r2SCAN+rVV10 run on germanium dangling bond back-bonded to three germanium atoms near the interface of GeO2 with Ge(001), 0.9 Å into the Ge from interface 1, total charge 0, reaction: Ge-H + HCl → Ge-Cl + H2 (remark: one path at one site in one model; not checked against measurements) finished: Ea (forward) = 1.67 eV, reverse reaction barrier = 1.06 eV, reaction energy, ΔE = 0.61 eV
r2SCAN+rVV10 run on one N2 molecule on free-standing monolayer h-BN with a 13-atom hole (the three rings about one B) whose 9 rim atoms each carry one H, in its physisorption well finished: maximum displacement of the membrane atoms = 0.10 Å, M_tot (spin) = 0.00 μ_B
HISS + one-dimensional multiphonon theory with HSE06 coupling run on zinc-blende ZnS [F-43m], interstitial H, net spin 1 μB at charge 0 and 0 μB at charge -1 (remark: one charge is never the lowest (negative U); other routes probably dominate; such values missed their lab check badly, and real capture can be far faster) finished: hole trapping cross-section at 300 K, direct multiphonon mechanism, trap charge -1 before capture = 4.9e-20 cm²
ωB97M-V/C-PCM//B3LYP-D4 run on Si–C bond breaking by HF2⁻ ions in aqueous solution for SiF3–CH2NH2, a cluster model of an unexposed or plasma-treated low-k dielectric film, associative pathway, 3 additional explicit waters, etchant concentration 1 mol/L (remark: this method missed its lab check; the change with temperature is unreliable) finished: log₁₀(k_TST/s⁻¹) per bond (80 °C, [etchant] = 1 M) = -5.2
rev-vdW-DF2 run on F_ad on the (111) face of Pd, F coverage 1.7 atoms/nm², lowest-energy site finished: maximum displacement of the host atoms = 0.05 Å, host deformation energy = 0.06 eV
r2SCAN meta-GGA run on neodymium-doped ZrO2 in the polar Pca2_1 phase, Nd on 6.25% of cation sites with compensating V_O on 1.56% of O sites, in-plane lattice fixed to the polar phase's (001) plane at -2% biaxial strain, most stable orientation of this phase, one Zr30Nd2O63 special quasirandom structure (remark: not checked against measurements) finished: energy above the polar Pca2_1 film = -21.8 meV per formula unit
DFT (PBEsol) run on a single Si adatom on monolayer 1T-ZrS2 (remark: the same calculation in r2SCAN+rVV10 missed its lab check on barriers) finished: surface migration energy by the hopping mechanism, easiest direction = 0.603 eV
r2SCAN meta-GGA run on molybdenum phosphide [P-6m2], Be diffusion via vacancies, P-site substitutional–vacancy pair, vacancy also on the P site (remark: not checked against measurements; activation energies built on it missed their lab check) finished: migration energy in the (001) plane = 2.05 eV, upper bound on the 3D migration barrier = 4.58 eV, highest saddle-point energy for solute jumps, relative to the most stable solute–vacancy pair = 0.93 eV
ωB97M-V/C-PCM//B3LYP-D4 run on aqueous H2O2/F⁻ oxidation of the Ge-Si bond in a GeH(SiH3)2-SiH3 cluster representing SiGe, 3 further explicit waters, etchant at 1 mol/L, its parts already together, a second alternative to the lowest path found, multistep oxidation (remark: this method missed its lab check; ωB97M-V's barriers for Ge and SiGe are far above those from measured etch rates) finished: Gibbs energy of activation at 25 °C taken as the largest increase from the reactants or any preceding minimum = 88.9 kJ/mol
r2SCAN+rVV10 on r2SCAN geometries run on silver interstitial in hydrogenated SiCN glass, 21 at.% hydrogen, in charge state -1, EF = (E_VBM + E_CBM)/2, averaged over the most favourable site per cell (remark: not checked against measurements; the glass is a bond-switching model; the guest binds to a flaw of the glass in some cells; the glass settled further in some cells) finished: incorporation energy with respect to bulk Ag = 1.19 eV, E_sol vs. isolated Ag atom = -1.98 eV
r2SCAN+rVV10//rev-vdW-DF2 run on reaction Cu(hfac)(cod)* → Cu(hfac)* + cod* on Al-terminated θ-CuAl2(001) precovered with 13.7 H per nm², 1.83 nm² cell, cod: 1,5-cyclooctadiene, hfac: hexafluoroacetylacetonate (remark: the same calculation in rev-vdW-DF2 missed its lab check on clean surfaces' barriers; the surface itself rearranges; the layer rearranges into a higher form than its reference, and a lower one may exist; an adsorbed state may be short-lived; it may split as it lands; the barrier may be too high, as the path starts above the reactants' lowest state; may include a further rebuilding of the surface; the path may rise further; only an estimate, as no saddle converged; further bonds break past the saddle) finished: activation barrier relative to the adsorbed reactant = 1.32 eV
HISS + one-dimensional multiphonon theory with HSE06 coupling run on beta-gallium oxide, vanadium atom occupying a Ga lattice site, Ga site with O coordination number 6 and average bond distance 2.00 Å, supercell moment 0 μB for charge +2, 1 μB for charge +1, metastable atomic arrangement for charge +2 (remark: the host also self-traps holes; other routes probably dominate; the repulsion is overstated; such values missed their lab check badly, and real capture can be far faster) finished: hole trapping cross-section at 300 K, direct multiphonon mechanism, trap charge +1 before capture = 1.1e-21 cm²
collision-limit rate theory on r2SCAN-D4//ωB97X-D3(BJ) run on protolytic cleavage of a ligand from RhCl(PF3)2 by CH3CH(CH3)OH yielding Rh(CH3CH(CH3)O)(PF3)2 and HCl in the gas phase (remark: the same calculation in ωB97M-V missed its lab check on rates; no saddle was found, and the real rate may be far lower) finished: upper limit to log₁₀ k at 100 °C (high-pressure limit, k in cm³ molecule⁻¹ s⁻¹) = -20.8, upper limit to log₁₀ k at 200 °C (high-pressure limit, k in cm³ molecule⁻¹ s⁻¹) = -18.9, upper limit to log₁₀ k at 300 °C (high-pressure limit, k in cm³ molecule⁻¹ s⁻¹) = -17.6, upper limit to log₁₀ k at 400 °C (high-pressure limit, k in cm³ molecule⁻¹ s⁻¹) = -16.7
HSE06 on r2SCAN geometries run on amorphous indium gallium zinc oxide with an atomic ratio of In:Ga:Zn = 1:1:2, O atom (of a hydroxyl; neighbours Ga at 1.85 Å (which has 4 O), Zn at 1.97 Å (4 O); H at 0.996 Å; 1.0 Å from the defect) at interstitial H (charge -1; as a hydroxyl; nearest metals Ga at 2.3 Å, Zn at 2.5 Å, Ga at 2.5 Å, Ga at 2.8 Å and Zn at 3.0 Å) (remark: such values missed their lab check; a learned potential made the glass; metals trap two of the electrons, and in HSE06 such forms are almost never as stable as charge +1; includes a lasting rearrangement of the glass) finished: ¹⁷O NMR quadrupolar coupling parameter C_Q = 6.01 MHz, asymmetry parameter η of the electric field gradient tensor = 0.50
r2SCAN meta-GGA run on interstitial H near the SiO2/Si0.75Ge0.25(001) interface, with Si0.75Ge0.25 strained to match Si, 0.9 Å into the amorphous SiO2 from interface 2, bonded to 1 O at charge +1, bonded to 1 Si at charge -1, Fermi level at the VBM of Si0.75Ge0.25, against H2 molecules (remark: one site in one model; its rebonding leaves an atom further out short of a bond; not checked against measurements) finished: formation energy (q = 0) = 1.19 eV
rev-vdW-DF2 run on bilayer of MoSiGeN4 (N-Ge-N-Mo-N-Si-N from the bottom) on WSi2N4 in AbBcBbA AcCbCcA stacking, stacking order: bottom → top, anions: uppercase, in-plane lattices: strained to match (remark: not checked against measurements) finished: stacking energy relative to AbBcBbA BaAcAaB = 72.18 meV per unit cell, spacing of the atomic planes bounding the van der Waals gap = 3.423 Å, electrostatic potential jump from the vacuum below to the vacuum above = 555.2 mV
r2SCAN meta-GGA run on C [Fd-3m], W on C's site, charge +2, W relaxed off the site finished: W self-force constant along the softest principal axis = 34.5 eV/Å², on-site force constant of W along the intermediate principal axis = 79.7 eV/Å², largest eigenvalue of the on-site force-constant matrix of W = 79.7 eV/Å²
r2SCAN meta-GGA run on amorphous In-Ga oxide (In:Ga = 2:1), O atom (bonded to 3 In; 2.07 Å from the defect) at an O vacancy holding two H (charge +2; as one H on metal and a hydroxyl; the missing O was bonded to 4 In; nearest metals In at 2.1 Å, In at 2.2 Å, In at 2.5 Å, In at 2.6 Å and Ga at 3.6 Å) (remark: not checked against measurements; a learned potential made the glass; without the cell's charged background, about 0.2 eV higher per unit of positive charge; with the core hole its sign may differ) finished: O 1s binding energy shift in the initial-state approximation, relative to the O mean in the pristine film = -0.42 eV, change in the atom's initial-state O 1s binding energy on introducing the defect = 0.22 eV
RPBE run on Na solute atom in the [001]-tilt Σ5 (310) symmetric grain boundary of bcc Mo, one solute per 0.78 nm² of boundary area (remark: only its sign in r2SCAN was checked against measurements) finished: free-surface minus interface segregation energy per solute atom (Rice-Wang, negative = embrittling), with the most stable site on either fracture surface = -3.38 eV
rev-vdW-DF2 run on HfI4* + SiCl3* → HfI3* + SiCl3I* on the Si-terminated HfSi(210) surface, Miller indices referred to axes b < c < a (remark: close to its periodic image, so may depend on the cell's size; the barrier may be too low, as DFT didn't follow the whole path; a much lower path may exist) finished: d(Hf–I) at the transition state for the bond being cleaved = 4.79 Å, I-Si bond length in the transition state (forming bond) = 2.94 Å, TS imaginary mode frequency with a frozen slab (absolute value) = 23 cm⁻¹, q_Bader(ads) at the TS = -1.01 e, zero-point energy contribution to the forward activation barrier = 0.00 eV
PBE0-D3(BJ)/SMD//B3LYP-D4 run on oxidation of the Si–Ge bond in Si(OH)3-GeH3 (a cluster model of SiGe) by aqueous H2O2 in the presence of HF, stepwise oxidation mechanism, with 3 additional explicit waters, etchant as a preformed complex at 1 M (remark: this method missed its lab check) finished: reactant-complex free energy at 25 °C, referenced to the free reactants = 6.4 kJ/mol, relative Gibbs energy of the intermediate adduct (25 °C, separated reactants taken as zero) = 62.3 kJ/mol, G(TS2) − G(separated reactants), Ge–O forms, Si–Ge breaks, O–O breaks, 3 H transfers, 25 °C = 80.0 kJ/mol, ΔG of the product complex vs. separated reactants (25 °C) = -463.7 kJ/mol
HSE06-D3(BJ)//r2SCAN+rVV10 run on fluorinated monoclinic HfO2(-111) surface at a F coverage of 18.3 nm⁻², ligand transfer F* + TiCl4 → Cl* + TiFCl3, which hands Cl to a top Hf atom (originally bonded to 5 F and 3 O; already with 2 Cl in place of as many F; already 2.8 Å from its original site), 1.31 nm² surface cell (remark: not checked against measurements; a ligand has nearly transferred in the adsorbed state; the starting surface has a lower form; the surface is metastable, as it has a lower form) finished: pre-reaction adsorption energy, negative for a bound state = -1.19 eV
B3LYP-D4/C-PCM run on the first intermediate in the aqueous cleavage of the Si-O bond of Si(OH)2F-OH by HF with HCl, 3 further explicit waters, etchant at 1 mol/L, its parts already together, associative path; at this point: adduct finished: internuclear distance of the scissile Si–O bond to the leaving group = 1.697 Å
ωB97M-V/SMD//B3LYP-D4 run on first transition state in the aqueous cleavage of the Si-H bond of Si(OSiH3)(SiH3)2-H (a cluster model of silicon's native oxide) by water (helped by NH3), 3 further explicit waters, etchant at 1 mol/L, associative path; at this point: Si-O forms and H transfer finished: Si–H(leaving group) Wiberg bond index = 0.92, intrinsic atomic orbital (IAO) charge on the Si center = 0.65 e, partial charge on the leaving hydrogen from intrinsic atomic orbital analysis = -0.14 e, forming-bond Si–O Wiberg index = 0.22
r2SCAN on HSE06 geometries run on wurtzite gallium nitride [P6_3mc], Sn_Ga–V_Ga, defect charge 0, total spin 1, approximate point group Cs finished: net unpaired spin on all gallium atoms combined = -0.03 electrons, net unpaired spin on all nitrogen atoms combined = 2.03 electrons, net unpaired spin on all tin atoms combined = 0.00 electrons
r2SCAN meta-GGA run on Si0.5Ge0.5(100)-(2×1):Cl surface with one Cl bonded to each dimer atom, one impact of a neutral 35 eV Ar atom, incident along the surface normal, aim point 0.1 Å from the topmost Si, trajectory 0.64 Å from Cl (1.9 Å above the top) and 0.10 Å from a top Si, T = 0 K, at peak force on the projectile (remark: not checked against measurements; one trajectory, not a mean) finished: potential energy relative to the slab at rest and the projectile at infinity = 15.54 eV
BEEF-vdW on rescaled rev-vdW-DF2 geometries run on outward diffusion of P at the Si-terminated Mo3Si(110) surface, 1.5 P atoms/nm², from its most stable site up to 2.15 Å deep to that on the surface (remark: not checked against measurements; a host atom moved far off its site; metastable, as a structure with a displaced host atom lies lower; the saddle leads to a state with a displaced host atom; not the effective barrier, as the route passes a lower minimum that would trap the atom) finished: energy of the saddle point relative to the starting site, without zero-point energy = 0.15 eV
r2SCAN+rVV10 on rescaled r2SCAN geometries run on vanadium carbide [Fm-3m], bound O–vacancy pair, with the vacancy on the V site,, O coordinated to 5 V, host C displaced off-site, vacancy formation energy included, O from H2O releasing H2, removed V referenced to elemental V (remark: not checked against measurements; run without spin, though r2SCAN would give the crystal moments) finished: solution energy without ZPE correction = 3.56 eV, dissolution energy with r2SCAN zero-point correction = 3.33 eV
r2SCAN ΔSCF on r2SCAN+rVV10 geometries run on (111) face of TiN with NH filling all positions of the missing next nitrogen layer, surface Ti atom (bonded to 6 N, and to N of the adsorbate; 0.8 Å below the adsorbate-free surface's top heavy atom) beside adsorbed atomic N, surface concentration Γ = 1.08 nm⁻² (remark: its lab check passed, but had no case like this; an idealized termination; a bond of the surface opens) finished: Ti 2p3/2 relative binding energy (substrate line set to zero) = 0.24 eV, initial-state contribution to the Ti 2p3/2 core-level shift relative to the substrate peak = -0.06 eV, final-state relaxation term in BE(Ti 2p3/2) − BE(substrate Ti 2p3/2) = 0.30 eV
RPBE//rev-vdW-DF2 run on the reaction SiH2CH3* → SiHCH3* + H* on Si/Ti-terminated C54-TiSi2(131) (axes a < b < c) (remark: not checked against measurements) finished: ΔE_rxn (species adsorbed separately) = -0.04 eV
PBEsol ΔSCF on r2SCAN geometries run on zinc-blende gallium arsenide, As_Ga–Te_As, charge +1, atom: As with 3 As at 2.46 Å and 3 Ga at 3.08 Å, part of the defect (remark: such values missed their lab check; one k-point can split like atoms by about 0.3 eV) finished: ΔEB(As 3d) relative to the perfect crystal = 0.98 eV
r2SCAN+rVV10 run on clean Si(001)-2×1, strained by −1.5% in its plane, reaction Ga (adatom) + Si (top layer) → Ga (top layer) + Si (adatom) (an adatom's exchange into the top layer), 2.29 nm² cell (remark: not checked against measurements) finished: forward reaction barrier, Ea,fwd = 1.69 eV, activation energy of the reverse reaction = 1.10 eV